| Formula | Symmetry | Case | Method | Remark | Typical spacing from one argon atom to the closest other argon atom [Å] | Typical shortest Ar–Ta distance for each Ar atom [Å] | Typical spacing from one tantalum atom to the closest other tantalum atom [Å] |
|---|---|---|---|---|---|---|---|
| Ta | Im-3m | randomly placed Ar atoms on Ta sites, 3.0 per 100 lattice sites | PBEsol | many defects may have changed form on relaxing | 4.82 | 2.59 | 2.79 |